Simulation summary

* MoReS3Se in Pmn2_1, #31: r²SCAN+rVV10 N(E) within ~0.4 eV of E_F 0.408 states/eV per atom
* In2GaTe3 in P-3m1, Sn substituting for In, 25% Sn: PBE+D2 N(E) within ~0.4 eV of E_F 0.406 states/eV per atom
* tetragonal Pt2Si, aluminum on the silicon site, 1 out of 8: DFT-PBEsol N(E) within ~0.4 eV of E_F 0.283 states/eV per atom
* HfZrN in Pmn2_1, #31, oxygen on the nitrogen site, 1 out of 8: DFT-r2SCAN N(E) within ~0.4 eV of E_F 0.408 states/eV per atom
* NbMoAl6 in P4/mmm, #123, silicon on the aluminum site (next to 8 Al and 4 Mo), 1 out of 24: PW91 N(E) within ~0.4 eV of E_F 0.360 states/eV per atom
* KP2 in Fd-3m: DFT-PBEsol (remark: doubtful) N(E) within ~0.4 eV of E_F 0.594 states/eV per atom
* WIr3O8 in Cmmm, #65, nitrogen on the oxygen site (site 1 of 3), 1 out of 16: DFT-PBE N(E) within ~0.4 eV of E_F 0.395 states/eV per atom
* ordered Hf0.75Zr0.25C in R-3m, #166, tantalum on the hafnium site (site 2 of 2), 1 out of 12: DFT-PBE N(E) within ~0.4 eV of E_F 0.158 states/eV per atom
* Co2NiSi6 in Immm, #71: DFT-PBE N(E) within ~0.4 eV of E_F 0.244 states/eV per atom
* TiMoSi4 in F222, #22: DFT-PBEsol N(E) within ~0.4 eV of E_F 0.374 states/eV per atom
* HfTiMo2Si4 in C2/m, #12, neutral molybdenum-on-titanium antisite, 32 atoms/cell: r²SCAN+D3(BJ)-ATM N(E) within ~0.4 eV of E_F 0.380 states/eV per atom
* ordered Hf0.5Ti1.5N in Amm2, #38, tin on the titanium site (site 2 of 2), 8.33% Sn-doped: DFT-PBEsol N(E) within ~0.4 eV of E_F 0.520 states/eV per atom
* CoNiSi4 in R-3m, #166: optB88-vdW N(E) within ~0.4 eV of E_F 0.188 states/eV per atom
* ZrReSi in P31m, #157, titanium on the zirconium site, 1 out of 9: DFT-PBE N(E) within ~0.4 eV of E_F 0.275 states/eV per atom
* pyrite-type PtBi2 in Pa-3, neutral Pt vacancy, 24-atom cell: DFT-r2SCAN N(E) within ~0.4 eV of E_F 0.447 states/eV per atom
* In2Te3 in Immm, neutral Te vacancy (site 1 of 4), 30-atom cell: DFT-r2SCAN N(E) within ~0.4 eV of E_F 0.440 states/eV per atom
* Mg2Co3Ni3C2 in P-4m2, #115, neutral cobalt-on-magnesium antisite (next to 4 Co and 8 Ni), 40 atoms/cell: DFT-r2SCAN N(E) within ~0.4 eV of E_F 0.535 states/eV per atom, DOS spin polarization near E_F -28.84 %, total magnetization of the cell 20.88 μB, highest spin moment of any atom 2.208 μB
* Ru5Pt in P-6m2, #187, biaxially strained by +1.5% in the (0001) plane: DFT-r2SCAN N(E) within ~0.4 eV of E_F 0.917 states/eV per atom
* HfZr3N4 in Cmmm: DFT-r2SCAN N(E) within ~0.4 eV of E_F 0.318 states/eV per atom
* ordered NbW0.5Mo0.5 in Pmm2, #25, lead on the niobium site (site 2 of 4), 6.25% Pb-doped: DFT-PBE N(E) within ~0.4 eV of E_F 0.661 states/eV per atom
* fluorite-type LuH2 in Fm-3m, #225, neutral hydrogen interstitial, 24 atoms/cell: DFT-PBEsol N(E) within ~0.4 eV of E_F 0.174 states/eV per atom
* Be4CuAl in Cm, #8, neutral beryllium-on-aluminum antisite, -4.5% biaxial strain in the (110) plane, 36-atom supercell: DFT-PBE N(E) within ~0.4 eV of E_F 0.159 states/eV per atom
* GaAlNAs in P3m1, #156, neutral aluminum monovacancy (next to 1 N), 32 atoms/cell: rev-vdW-DF2 N(E) within ~0.4 eV of E_F 0.132 states/eV per atom
* ordered GaAs0.4Sb0.6 in R3m, #160, germanium on the gallium site (site 4 of 5), 20% Ge-doped: DFT-PBEsol N(E) within ~0.4 eV of E_F 0.275 states/eV per atom
* TaSiC2 in P3m1: DFT-PBE N(E) within ~0.4 eV of E_F 0.313 states/eV per atom
* SrCd in Pm-3m, #221: r²SCAN+rVV10 N(E) within ~0.4 eV of E_F 0.691 states/eV per atom
* LiIrGa2 in I4/mmm, #139, biaxially strained by +1.5% in the (001) plane: DFT (LDA) N(E) within ~0.4 eV of E_F 0.377 states/eV per atom
* LiCo2O4 in Imma, Cu substituting for Li, 1 in 4: DFT-PBEsol N(E) within ~0.4 eV of E_F 0.645 states/eV per atom, total magnetization of the cell 0.014 μB, highest spin moment of any atom 2.232 μB
* NbRuCuAl in Pmmm, #47: BLYP N(E) within ~0.4 eV of E_F 0.559 states/eV per atom
* InGaCuO4 in R3m, #160: DFT-PBEsol (remark: doubtful) N(E) within ~0.4 eV of E_F 0.285 states/eV per atom, DOS spin polarization near E_F -56.81 %
* Li2Sn5 in P4/mbm, #127: PBE+D3(BJ) (remark: doubtful) N(E) within ~0.4 eV of E_F 0.346 states/eV per atom
* YCl, sulfur on the chlorine site in a sheet, 12.5% S-doped: DFT-PBEsol (remark: doubtful) N(E) within ~0.4 eV of E_F 1.095 states/eV per atom